{"compound": "OP₂S₃Sc₆", "space_group": "C2/m", "method": "r2SCAN meta-GGA", "lightness in the CIE L*a*b* color space": 52, "CIELAB a*": 12, "colour coordinate b*": -5, "CIELAB chroma": 14}